Calculated properties

crystal; system; method; remark; net Hf growth per cycle (300 °C) [atoms/nm²]; net Si growth per cycle (300 °C) [atoms/nm²]
thermal ALD of HfSi on Si-terminated HfSi(210) (axes b < c < a) from HfCpCl3, then SiHCl3, then H2; doses: 10 Pa for 2 s then 100 Pa for 10 s then 100 Pa for 10 s, with 5 s purges; a mean-field microkinetic model on r²SCAN+rVV10//rev-vdW-DF2 (worse than guessing on published processes); "this model missed its lab check; the model has no sink for the precursor's carbon, so any that stays limits growth; some by-products' volatility is assumed; no growth of HfSi, with solid HfC favoured; that may be false, as this functional puts deposition too far uphill; the amount may depend on the film's assumed reach"; 0.00; 0.00